Calculated properties

a-SiOCN containing 11 at.% H (Si$_{40}$O$_{40}$N$_{18}$C$_{10}$H$_{14}$ cell), reaction Si-C + H2O → Si-OH + H-C of one molecule with one Si-C bond, attack on one representative Si center with 2 O, 1 N and 1 C neighbors, breaking its 1.88 Å bond to C with 2 H and 2 Si neighbors at 106°, 106° and 129° to that bond by PBE0-D3(BJ) on r2SCAN+rVV10 geometries (remark: barely checked against measurements; the glass is a bond-switching model; probably about 0.2 eV too low, to judge by coupled cluster on molecules) -> transition-state energy (relative to the free gas and the empty glass) 1.74 eV, activation barrier (from the molecule's lowest state beside the bond) 2.08 eV